Formula & Symmetry & System & Theory & Remark & Rh–Rh distance for the most elongated neighbor pair under 12% compressive strain [angstrom] & Rh–Rh distance for the most elongated neighbor pair under 14% compressive strain [angstrom] & Rh–Rh distance for the most elongated neighbor pair under 15% compressive strain [angstrom] & Rh–Rh distance for the most elongated neighbor pair under 15.5% compressive strain [angstrom] & Rh–Rh distance for the most elongated neighbor pair under 16% compressive strain [angstrom] & Rh–Rh distance for the most elongated neighbor pair under 16.5% compressive strain [angstrom] \\
\hline
Rh & Fm-3m & in compression along [111], other stresses relaxed & r²SCAN & run without spin, though a magnetic state lies lower at the highest stress; past the first instability in r2SCAN & 2.810 & 2.852 & 2.881 & 2.895 & 2.910 & 2.927 \\